Simulation summary

clean (010) surface of β-Ga2O3, surface Ga atom (bonded to 3 O, and to I of the adsorbate; 0.2 Å above the adsorbate-free surface's top heavy atom) beside reacted SiH2I2 (split into SiH2 (on O) and 2 × I (on Ga)), coverage 0.73 per nm²; PBEsol ΔSCF on r2SCAN+rVV10 geometries (remark: its lab check passed, but had no case like this; the surface is metastable, as it has a lower form; its calibration, in a metal, may not carry over; other products may be lower); Ga 2p3/2 BE (vs. E_vac of the adsorbate-free surface, one-point calibration to experiment) 1122.68 eV
(10-10)-oriented GaN whose outermost Ga atoms each carry one NH2 and whose outermost N atoms each carry one H, surface Ga atom (bonded to 3 N, and to S of the adsorbate; 1.8 Å below the adsorbate-free surface's top heavy atom) beside the adsorbed product of the step NH2* + H2S → SH* + NH3, coverage 1.01 per nm²; r2SCAN ΔSCF on r2SCAN+rVV10 geometries (remark: its lab check passed, but had no case like this; its calibration, in a metal, may not carry over; the product may have lower forms); Ga 2p3/2 BE (vs. E_vac of the adsorbate-free surface, one-point calibration to experiment) 1121.31 eV